Computed values

compound & functional & Rh–C distance in the transition state, breaking bond [Å] & ν$_{imag}$ of the transition state (magnitude, slab frozen) [1/cm] & q$_{Bader}$(ads) at the TS [e] & ZPE correction to E$_{a}$,fwd [eV] \\
\hline
elementary step RhCl(CO)$_{2}$* + * → RhCl(CO)* + CO* on Rh(111) & rev-vdW-DF2 & 2.51 & 258 & -0.56 & -0.02 \\